Simulation summary

formula  space group  method  intrinsic resistivity at 300 K [uOhm cm]  experiment
Zr₂SiAsSe₂  P4̄m2  r²SCAN  35.5  -
Zr₃B₂N₂  R3̄m  GGA-PBEsol  11.6  -
Al₅Li₂H  R3̄m  r²SCAN  8.1  -
SnThSe  P4/nmm  GGA-PBEsol  11.9  -
NiYbH₃  Pm3̄m  r²SCAN  5.4  -
NiYH₃  Pm3̄m  r²SCAN  61.2  -
Pt₄Mg₂Si  P4/mmm  r²SCAN  6.0  -
CaSiH  R3̄m  r²SCAN  86.6  -
Mg2Rh  I4/mmm  GGA-PBEsol  6.4  -
FeSi-type ZrSb  -  r²SCAN  23.4  -
ZnPdRh₂Li₂  P6̄m2  GGA-PBEsol  9.7  -
orthorhombic tungsten diphosphide  -  r²SCAN  33.9  -
Al₂ZnHf  P3₁21  r²SCAN  7.8  -
Ac3GaBr3  Pm-3m  r²SCAN  42.6  -
LaYON  R3m  r²SCAN  35.6  -
PtPdSrH₃  I4mm  r²SCAN  41.5  -
Be₂Pt₃Ba  P6/mmm  r²SCAN  10.5  -
InMgSc  P6̄2m  r²SCAN  37.5  -
Pd₅LiP  P4/mmm  GGA-PBEsol  15.0  -
AlY₂H₂  I4/mmm  r²SCAN  19.6  -
Cu₄Sr₃  R3̄m  r²SCAN  11.4  -
Ag₃Li  Pm3̄m  GGA-PBEsol  3.1  -
ScMgIrPt  F-43m  r²SCAN  8.3  -
Ta2N  P-3m1  GGA-PBEsol  14.5  Ta2N (hexagonal): resistivity = 263 μΩ cm